Formula & Space group & Case & Functional & Remark & Near-Fermi-level density of states (DOS, window half-width ≈ 0.2 eV) [states/eV per atom] \\
\hline
CaAgGa$_{4}$(110) surface & C2/m, No. 12 & 10.2 Å thick & r2SCAN+D3(BJ)-ATM & doubtful: the cells may differ in a second way, such as a distortion that only some of them made, so their differences needn't come from the stated change & 0.371 \\